Simulation summary

Q: What does HSE06 give for the Ga_Si–H_i center in 4H-SiC (4H polytype, charge -1, spin 1/2, on the quasi-cubic site of Si, about Cs symmetry, nucleus: H with 3 Si at 1.95 to 2.00 Å and 3 C at 2.07 to 2.11 Å, part of the defect and with the most spin) (remark: this charge is never the stable one)?
A: The ¹H principal hyperfine coupling constant (smallest in magnitude) is 1046 MHz, the ¹H principal hyperfine coupling constant (intermediate in magnitude) is 1047 MHz and the ¹H principal hyperfine coupling constant (largest in magnitude) is 1048 MHz.